First-principles data

Within SevenNet-0+D3(BJ) (machine-learned potential), monoclinic Bi<sub>3</sub>SbS<sub>2</sub>Te<sub>4</sub> (No. 8) (remark: without LO-TO splitting) is found to have a highest-frequency Γ mode without LO–TO splitting of 218 1/cm. monoclinic Ni<sub>3</sub>Al<sub>4</sub> (No. 12) was studied in EAM (force field) (remark: without LO-TO splitting), where its highest-frequency Γ mode without LO–TO splitting equals 374 1/cm. Within PBE, monoclinic W<sub>2</sub>MoSi<sub>6</sub> (No. 12) (remark: without LO-TO splitting) is found to have a highest-frequency Γ mode without LO–TO splitting of 432 1/cm. Ni2GeSi (Pmm2) was studied in PBEsol (remark: without LO-TO splitting), where its highest-frequency Γ mode without LO–TO splitting equals 372 1/cm.